Simulation summary

We ran SG4 on rhombohedral LaCsO2 (R-3m) and found that its mean electron mass is 0.52 m_e.
When fergusonite lanthanum niobate (under biaxial strain of -1% in the (010) plane) is calculated with r2SCAN+D3(BJ)-ATM, the mean electronic relative permittivity is 4.433 and the long-wavelength refractive index (mean over directions) is 2.105. In experiments on unstrained LaNbO4 (fergusonite, C2/c), the refractive index is 2.187 (single crystal, greatest principal value).
We ran PET-MAD-S 1.6 (machine-learned potential) on monoclinic Zn2Sr3P4 (C2/m) and found that its energy of formation is -1.04 eV/atom.
We ran QSGW on trigonal GaInScN3 (P3m1) and found that its calculated band gap is 3.13 eV.
We ran r2SCAN on tetragonal In6Ir (P4/mmm) and found that its energy of formation is -0.08 eV/atom.
When delafossite PdCoO2 (R-3m) (+1.6% biaxial strain in the (10-10) plane, other dimensions held) is calculated with PBEsol, the density of states within about 0.2 eV of the Fermi level is 0.200 states/eV per atom, the mean Fermi velocity is 4.391 10⁵ m/s, the energy relative to the unstrained cell is 9.304 meV/atom and the mean in-plane stress, positive in tension is 8.894 GPa.
When monoclinic SnCuIn2 (Pm) is calculated with MS-B86bl (remark: doubtful: it includes the strain energy of another functional's geometry), the energy of formation is 0.05 eV/atom.
We ran PET-MAD-S 1.6+D3(BJ) (machine-learned potential) on tetragonal SnSi4C5 (I-4m2) and found that its energy of formation is -0.07 eV/atom.
When monoclinic TiZrSe2Te2 (P2/m) is calculated with rev-vdW-DF2, the density of states within about 0.2 eV of the Fermi level is 0.299 states/eV per atom.
We ran HSE06 on monoclinic Ga3InP4 (Pm) (P = 3 GPa) and found that its calculated band gap is 1.94 eV.
When rhombohedral K3PS3 (R3m) is calculated with PBEsol (remark: doubtful), the hole mass (harmonic mean over directions) is 4.796 m_e.
We ran r2SCAN on tetragonal InY2La (P4/mmm) and found that its elastic Debye temperature is 220.1 K.